Computed values

amorphous Ga-Zn oxide (Ga:Zn = 1:5), Ga atom (neighbours O at 1.81, 1.82 and 1.85 Å; H at 1.64 Å; nearest metal Zn at 2.90 Å; 1.64 Å from the defect) at an O vacancy holding two H (charge 0; as two H on metals; the missing O was bonded to 1 Ga and 3 Zn; nearest metals Ga at 1.6 Å, Zn at 2.1 Å, Zn at 2.2 Å, Zn at 3.0 Å and Zn at 3.5 Å) | HSE06 on r²SCAN geometries (remark: such values missed their lab check; a learned potential made the glass; includes a lasting rearrangement of the glass) | ⁷¹Ga NMR quadrupolar coupling parameter C_Q: -9.6 MHz | electric field gradient asymmetry parameter: 0.79
amorphous mixed oxide of indium, gallium and zinc in the atomic proportions 2:3:1, Ga atom (bonded to 4 O; 2.61 Å from the defect) at interstitial H (charge +1; as a hydroxyl; nearest metals Zn at 2.3 Å, Ga at 2.6 Å, In at 2.6 Å, In at 2.7 Å and Ga at 2.9 Å) | LAK on r²SCAN geometries (remark: such values missed their lab check; a learned potential made the glass) | ⁷¹Ga NMR quadrupolar coupling parameter C_Q: 15.1 MHz
amorphous gallium-zinc oxide (2:1 Ga:Zn), Ga atom (with a share of the trapped electrons; neighbours O at 1.85, 2.00 and 2.00 Å; nearest metal Ga at 2.47 Å; 1.76 Å from the defect) at an O vacancy with one H 3.5 Å away (charge -1; as H on metal; the missing O was bonded to 2 Ga and 1 Zn; the metals nearest to the vacant site are Ga at 1.3 Å, Ga at 1.8 Å, Zn at 2.1 Å, Ga at 3.2 Å and Ga at 3.5 Å) | r²SCAN (remark: such values missed their lab check; a learned potential made the glass; metals trap two of the electrons; the sign means little, as η is near 1) | ⁷¹Ga NMR quadrupolar coupling parameter C_Q: -25.6 MHz | electric field gradient asymmetry parameter: 0.95
amorphous mixed oxide of indium, gallium and zinc in the atomic proportions 1:4:1, Ga atom (bonded to 4 O; 3.25 Å from the defect) at an O vacancy holding one H (charge +1; as H on metal; the missing O was bonded to 1 In and 3 Ga; nearest metals Ga at 1.9 Å, Ga at 2.1 Å, Ga at 2.5 Å, In at 2.5 Å and Ga at 3.2 Å) | LAK on r²SCAN geometries (remark: such values missed their lab check; a learned potential made the glass) | ⁷¹Ga NMR quadrupolar coupling parameter C_Q: 26.1 MHz